1. (2×1) Si0.5Ge0.5(100) with one hydrogen atom chemisorbed on each atom of the surface dimers, etch step (*Ge)(*Si)(*SiH)GeH + F2(g) → (*Si)(*SiH)GeHF + *GeF (F2 breaking the Ge-Ge back bond), initial Ge coordination: H 1.54, Si 2.40, Si 2.46, Ge 2.44 Å, 2.44 Å bond broken, cell area 1.22 nm²: r2SCAN+rVV10 (remark: one random arrangement of the alloy) shorter newly formed Ge-F bond length in the product 1.79 Å, newly formed Ge-F bond distance in the relaxed product, longer of two 1.82 Å